Calculated properties

The F–S complex (F_N–S_N) in GaN (gallium nitride) (total magnetization (μB): 1 for q = +2, 0 for q = +1) was studied in HISS (remark: one charge is never the lowest (negative U); the pair isn't bound at some charges; such values missed their lab check), where its E_rel (q = +2, from the q = +1 geometry) equals 1.15 eV, its HR factor, q = +2, starting at the q = +1 geometry equals 47, its effective vibrational quantum ħΩ at charge +2 along the generalized coordinate Q between charge states +2 and +1 equals 22 meV, its E_rel (q = +1, from the q = +2 geometry) equals 1.25 eV, its HR factor, q = +1, starting at the q = +2 geometry equals 38 and its effective vibrational quantum ħΩ at charge +1 along the generalized coordinate Q between charge states +2 and +1 equals 31 meV.

Within rev-vdW-DF2, the reaction SiH(CH3)3* → SiH(CH3)2* + CH3* on Ru(0001) precovered with 9.8 O per nm² (1.02 nm² cell) (remark: this method missed its lab check on clean surfaces' barriers; the barrier may be too high, as the path starts above the reactants' lowest state; the layer rearranges into a higher form than its reference, and a lower one may exist; any barrier to entering the layer is left out; DFT didn't follow the whole path) is found to have a transition-state energy referenced to the vapor-phase reactant of 0.18 eV.

Within RPBE//rev-vdW-DF2, CHCCCHCHO(ads) on Rh(100) (remark: the same calculation in rev-vdW-DF2 missed its lab check) is found to have an E_form (ref. CH₄(g), H₂O(g), H₂(g)) of 7.32 eV.

Within HSE06 on r2SCAN geometries, a Zn atom (bonded to 4 O; to 5 O without the defect; 3.31 Å from the defect) at interstitial H (charge -1; as a hydroxyl; nearest metals Zn at 2.5 Å, Zn at 2.7 Å, In at 2.7 Å, In at 3.0 Å and In at 3.0 Å) in amorphous oxide of In and Zn in the atomic ratio 2:1 (remark: such values missed their lab check; a learned potential made the glass; the structure isn't a minimum in HSE06; it may ionize in a larger cell; metals trap two of the electrons, and in HSE06 such forms are almost never as stable as charge +1; includes a lasting rearrangement of the glass) is found to have a ⁶⁷Zn quadrupole coupling constant (C_Q) of -25.4 MHz.

An interstitial In atom in VN (vanadium nitride) in P6̄m2 was studied in RPBE on r2SCAN geometries (remark: not checked against measurements; a structure wasn't relaxed in its final electronic state; it pushes an atom of V off its site), where its heat of solution of In from bulk indium equals 15.09 eV.

the gas-phase oxidative addition Ir(Me-amd)(CO)2 + N2H4 → Ir(Me-amd)(NH2)2(CO)2 (Me-amd: N,N'-dimethylacetamidinate) was studied in ωB97X-D3(BJ), where its Hirshfeld atomic charge q(Ir) in the product equals 0.32 e.

antipolar orthorhombic (Pbca) Hf0.5Zr0.5O2 with Ca on 6.25% of the cation sites and compensating vacancies on 3.12% of the O sites (clamped to the polar phase's (111) plane at +2% biaxial strain, in its own lowest orientation, one quasi-random Hf15Zr15Ca2O62 cell) was studied in PBEsol (remark: not checked against measurements), where its relative energy (polar Pca2_1 film = 0) equals -7.0 meV per formula unit.

Within r2SCAN+rVV10, the removal of one surface atom as MoBr4(g) on initially unpassivated molybdenum (211) surface with bromine adsorbed to an areal density of 16.5 atoms/nm² (lateral cell area of 0.97 nm²) (remark: not checked against measurements; a rebuilt layer, which a real surface needn't reach; an upper bound; r2SCAN+rVV10's magnetism here may be an artefact) is found to have a removal energy at the easiest site found, with any ligands taken from the surface of 1.86 eV.

The etch step (*Ge)(*Si)GeCl2 + H(g) → (*Ge)GeHCl2 + *Si• (H• breaking the Ge-Si back bond, from the Ge side; once the site has reacted with 1 Cl2) on (100) surface of Si₀.₅Ge₀.₅ in the 2×1 reconstruction with one Cl at each end of every dimer (at a site with one Ge that starts bonded to Cl at 2.18, Cl at 2.27, Si at 2.44 and Ge at 2.52 Å, whose 2.44 Å bond breaks, 1.22 nm² cell) was studied in HSE06-D3(BJ)//r2SCAN+rVV10 with a ωB97M-V cluster correction (remark: not checked against measurements; includes the strain of a crowded layer; one random arrangement of the alloy), where its adsorption energy E_ads before reaction (negative = exothermic) equals 0.02 eV and its energy of reaction (infinitely separated reactants to product) equals -1.40 eV.

Within r2SCAN + one-dimensional multiphonon theory with HSE06 coupling, interstitial Ru in 4H-SiC in P63mc (net spin 1 μB at charge +1 and 0 μB at charge 0, in a metastable form at charge 0) (remark: one charge is never the lowest (negative U); a lower electronic state was found; the carrier changes its orbital on the way; such values missed their lab check badly, and real capture can be far faster) is found to have a direct MPE hole capture cross section at 300 K (initial charge 0) of 1.7e-22 cm².

Tc replacing Si in β-silicon nitride (total magnetization (μB): 1 for q = 0, 0 for q = -1) was studied in HSE06 (remark: from an extrapolated curve; such barriers missed their lab check, and real ones can be far lower), where its classical hole-capture energy barrier from the crossing of the configuration-coordinate curves, initial charge -1 equals 2.42 eV.

A Mo atom (in ClMoO2; bonded to 2 O and Cl, and to Co of the surface) of the adsorbed product of the step MoO2Cl2 → MoO2Cl* + Cl* on clean Co(0001) (adsorption density 1.19 nm⁻²) was studied in r2SCAN on r2SCAN+rVV10 geometries (remark: the product may have lower forms), where its ground-state Bader charge of Mo equals 1.78 e, its final-state Bader charge of Mo, including the core-hole charge equals 1.33 e, its ground-state spin moment on the molybdenum atom equals -0.30 μ_B, its local spin moment m_s(Mo) with the core hole present equals 0.57 μ_B and its increase in the adsorbate's Bader electron population with the core hole (an overestimate of the charge transfer) equals 1.23.